Simulation summary

## Co$_2$Y$_2$Mg$_3$ (Cmmm), neutral yttrium-on-cobalt antisite, 35-atom cell, μ$_i$ = μ$_i$(pure element)
r²SCAN+rVV10 results
remark: doubtful: it includes the strain energy of another functional's geometry
formation energy E$_f$: 0.35 eV

## Al$_5$Ni$_2$CoRu$_2$ (P4/mmm), neutral missing nickel atom, 40-atom cell, μ$_i$ = μ$_i$(pure element)
optPBE-vdW results
remark: doubtful: it includes the strain energy of another functional's geometry
formation energy E$_f$: 1.37 eV

## HfZnLaAs$_3$ (P2$_1$/m), neutral native zinc interstitial, 24-atom cell, μ$_i$ = μ$_i$(pure element)
PBEsol results
formation energy E$_f$: 0.61 eV

## InTiZr$_2$ (P4/mmm), neutral missing zirconium atom, 32-atom cell, μ$_i$ = μ$_i$(pure element)
PBEsol results
formation energy E$_f$: 2.23 eV

## ordered In$_{0.25}$Ga$_{0.25}$Al$_{0.5}$P (R3m), neutral missing gallium atom, 32-atom cell, μ$_i$ = μ$_i$(pure element)
PBEsol results
formation energy E$_f$: 4.23 eV

## Hf$_2$CSb (P6$_3$/mmc), neutral missing hafnium atom, 32-atom cell, μ$_i$ = μ$_i$(pure element)
SevenNet-0 (machine-learned potential) results
formation energy E$_f$: 3.48 eV

## WYN$_3$ (R3c), neutral yttrium-on-tungsten antisite, 40-atom cell, μ$_i$ = μ$_i$(pure element)
MACE-MPA-0 (machine-learned potential) results
formation energy E$_f$: 1.77 eV

## ordered Cd$_{0.25}$Zn$_{0.75}$Te (R3m), neutral cadmium-on-tellurium antisite (site 4 of 4), 32-atom cell, μ$_i$ = μ$_i$(pure element)
AM05 results
remark: doubtful: it includes the strain energy of another functional's geometry
formation energy E$_f$: 2.99 eV

## SrAuZn2Sn (I4mm), neutral Au vacancy, 25-atom cell, from the pure elements
r2SCAN results
formation energy E$_f$: 1.49 eV

## ScYLi$_2$Se$_4$ (P2/m), neutral yttrium-on-lithium antisite (site 2 of 2), 32-atom cell, μ$_i$ = μ$_i$(pure element)
PET-OMat-S+D3(BJ) (machine-learned potential) results
formation energy E$_f$: -0.78 eV

## GaYO$_3$ (C2/c), neutral gallium-on-yttrium antisite (site 1 of 2), 40-atom cell, μ$_i$ = μ$_i$(pure element)
r2SCAN results
formation energy E$_f$: 5.01 eV

## Mo$_2$LaRbO$_8$ (P4/nnc), neutral missing molybdenum atom, 24-atom cell, μ$_i$ = μ$_i$(pure element)
LDA results
remark: doubtful: it includes the strain energy of another functional's geometry
formation energy E$_f$: 11.76 eV

## AgPd$_2$Mg (P4/mmm), neutral silver-on-magnesium antisite, 32-atom cell, μ$_i$ = μ$_i$(pure element)
r²SCAN+rVV10+SOC results
formation energy E$_f$: 1.52 eV

## La2Ir4RhGe3 (P-4m2), neutral La-on-Ir antisite (site 3 of 3), 30-atom cell, from the pure elements
HSE06 results
remark: doubtful: it includes the strain energy of another functional's geometry
formation energy E$_f$: 1.64 eV

## ZnAg$_4$Mg$_2$Ba (R$\bar{3}$m), neutral magnesium-on-barium antisite, 32-atom cell, μ$_i$ = μ$_i$(pure element)
HSE06 results
remark: doubtful: it includes the strain energy of another functional's geometry
formation energy E$_f$: 1.22 eV

## V$_2$Mn$_2$O$_7$ (P$\bar{1}$), neutral missing oxygen atom (4-fold site), 66-atom cell, μ$_i$ = μ$_i$(pure element)
r²SCAN+rVV10 results
remark: doubtful: it includes the strain energy of another functional's geometry
formation energy E$_f$: 4.42 eV

## Mg2RhAl4Ge2 (C2/m), neutral Ge vacancy, 36-atom cell, from the pure elements
HSE06 results
remark: doubtful: it includes the strain energy of another functional's geometry
formation energy E$_f$: 1.75 eV

## BiRb$_3$F$_6$ (R3), neutral missing rubidium atom (site 1 of 3), 30-atom cell, μ$_i$ = μ$_i$(pure element)
PBEsol results
formation energy E$_f$: 4.53 eV

## Ta$_2$Hf$_2$C$_3$ (R3m), neutral missing tantalum atom (3-fold site), 28-atom cell, μ$_i$ = μ$_i$(pure element)
r2SCAN results
formation energy E$_f$: 4.37 eV

## AgSrSi (P6$_3$/mmc), neutral missing silver atom, 24-atom cell, μ$_i$ = μ$_i$(pure element)
PET-OMat-S (machine-learned potential) results
formation energy E$_f$: 1.27 eV

## Pb7STe6 (C2/m), neutral Pb vacancy (site 3 of 4), 42-atom cell, from the pure elements
PBEsol results
formation energy E$_f$: 2.02 eV

## Pd8Si2P (P-1), neutral C interstitial, 33-atom cell, from the pure elements
r²SCAN-L results
remark: doubtful: it includes the strain energy of another functional's geometry
formation energy E$_f$: 2.77 eV

## Cd$_5$PbSe$_6$ (R3), neutral missing cadmium atom (site 2 of 3), 24-atom cell, μ$_i$ = μ$_i$(pure element)
r²SCAN+rVV10 results
formation energy E$_f$: 2.22 eV

## K$_2$Se$_5$ (C2/m), neutral missing selenium atom (4-fold site), 28-atom cell, K-rich growth conditions
PET-MAD-S 1.6 (machine-learned potential) results
formation energy E$_f$: -0.09 eV

## ordered AgGa$_{0.5}$Al$_{0.5}$Se$_2$ (I$\bar{4}$), neutral silver-on-gallium antisite, 32-atom cell, μ$_i$ = μ$_i$(pure element)
PBEsol results
formation energy E$_f$: 2.37 eV

## ordered PbSe$_{0.375}$Te$_{0.625}$ (Pmm2), neutral missing selenium atom (site 3 of 3), 32-atom cell, μ$_i$ = μ$_i$(pure element)
HSE06 results
remark: doubtful: it includes the strain energy of another functional's geometry
formation energy E$_f$: 2.50 eV

## In$_2$Pt$_9$W (P4/mmm), neutral missing indium atom, 24-atom cell, μ$_i$ = μ$_i$(pure element)
r2SCAN results
formation energy E$_f$: 2.57 eV

## Cu$_3$IrMg$_2$ (R$\bar{3}$m), neutral iridium-on-copper antisite, 24-atom cell, μ$_i$ = μ$_i$(pure element)
LDA results
formation energy E$_f$: 0.30 eV

## Bi$_5$SbSe$_2$Te$_7$ (P1), neutral missing bismuth atom (site 2 of 5), 30-atom cell, μ$_i$ = μ$_i$(pure element)
HSE06+D3(BJ) results
remark: doubtful: it includes the strain energy of another functional's geometry
formation energy E$_f$: 2.94 eV

## Mo$_3$TiSe$_3$Te$_5$ (P1), neutral missing tellurium atom (site 1 of 5), 24-atom cell, μ$_i$ = μ$_i$(pure element)
LDA results
remark: doubtful: it includes the strain energy of another functional's geometry
formation energy E$_f$: 3.12 eV

## Ni$_4$HfMg (F$\bar{4}$3m), neutral nickel-on-magnesium antisite, 24-atom cell, μ$_i$ = μ$_i$(pure element)
mBEEF results
remark: doubtful: it includes the strain energy of another functional's geometry
formation energy E$_f$: 0.26 eV

## ScZr12Al3 (P4/mmm), neutral Zr vacancy (site 1 of 5), 32-atom cell, from the pure elements
HSE06 results
remark: doubtful: it includes the strain energy of another functional's geometry
formation energy E$_f$: 2.41 eV